Simulation summary

Task: estimate the HSE06 on r2SCAN geometries result for a single interstitial Mo atom in a-Al2O3 (ensemble mean over amorphous models, lowest-energy site in each) (remark: not checked against measurements; a learned potential made the glass).
Answer: (4+/3+) thermodynamic transition level above the valence band edge 1.82 eV, (3+/2+) thermodynamic transition level above the valence band edge 3.51 eV and (2+/0) thermodynamic transition level above the valence band edge 4.11 eV

Task: estimate the PBEsol on rescaled r2SCAN geometries result for an oxygen interstitial defect (O_i) in cobalt aluminide (Pm-3m, cubic) (O incorporated from H2O with loss of H2, at its preferred site coordinated to 2 Co and 4 Al) (remark: not checked against measurements; run without spin, though r2SCAN would give the crystal moments).
Answer: dissolution energy neglecting zero-point vibrations 2.53 eV and solution energy E_sol with r²SCAN ZPE 2.31 eV

Task: estimate the r²SCAN result for a freestanding 1.84 nm thick membrane with (010) surface orientation, made of nickel monosilicide (Pnma, orthorhombic) (11 layers of atoms, upper face decorated with ordered fluorine adatoms at an areal density of 3.5 nm⁻²) (remark: not checked against measurements).
Answer: [E(slab + n F) − E(slab) − (n/2) E(F2)]/n without ZPE -4.46 eV

Task: estimate the optB88-vdW//rev-vdW-DF2 result for the reaction cyclo[CH2CH2CH2CHCHCH]* → chd* + H* on Al-terminated γ-TiAl(110) (chd: 1,3-cyclohexadiene) (remark: not checked against measurements).
Answer: reaction energy relative to isolated adsorbed species, without coadsorbate interactions 0.29 eV

Q: What does collision-limit rate theory on PW6B95-D3(BJ)//ωB97X-D3(BJ) give for the gas-phase oxidative addition Co(CO)3 + SiH2Cl2 → CoH(SiHCl2)(CO)3 (remark: the same calculation in ωB97M-V missed its lab check on rates; no saddle was found, and the real rate may be far lower; may be far slower at low pressure; a second search found a slower path, over a saddle; the bond is only partly broken in the product)?
A: The upper limit to log₁₀ k at 100 °C (high-pressure limit, k in cm³ molecule⁻¹ s⁻¹) is -9.5, the upper limit to log₁₀ k at 200 °C (high-pressure limit, k in cm³ molecule⁻¹ s⁻¹) is -9.6, the upper limit to log₁₀ k at 300 °C (high-pressure limit, k in cm³ molecule⁻¹ s⁻¹) is -9.9 and the upper limit to log₁₀ k at 400 °C (high-pressure limit, k in cm³ molecule⁻¹ s⁻¹) is -10.4.

Task: estimate the TASK on r2SCAN geometries result for Mg-doped GaN (P63mc, 1.39% of Ga sites substituted, 6.1×10²⁰ cm⁻³) (regularly spaced neutral dopants, constrained to the pristine r2SCAN cell, no SO coupling) (remark: not checked against measurements).
Answer: cell volume times rms matrix element of the dopant potential between valence states separated by 0.40 Å⁻¹ and lying 0.08 eV from the band edge 46 eV Å³

Q: What does HSE06 give for O vacancy in amorphous In–Ga–Zn–O with a cation ratio In:Ga:Zn of 1:4:1 (174-atom model no. 8) (remark: a learned potential made the glass; not checked against measurements; the RPA puts such levels lower in energy)?
A: The depth of the thermodynamic transition level ε(+2/0) below the CBM, using the most stable site for each charge is 0.10 eV.

Task: estimate the optB88-vdW//r2SCAN+rVV10 result for the reaction MoO2Cl2 → MoO2Cl* + Cl* at a full inhibitor layer of butylphosphonic acid (bound by BuPO3H2 → PC4H10O3* + ½ H2; 5.4 per nm²) on clean Cu(111) (1.48 nm² surface unit cell) (remark: not checked against measurements; from a constrained structure, not a true saddle; includes a rearrangement of the surface; the inhibitors move aside, over an unknown barrier; the top may be a constrained point on the way into the layer).
Answer: transition-state energy relative to the separated reactants 1.93 eV and TS energy on the inhibited surface relative to that on the uninhibited surface, each at its best site 2.73 eV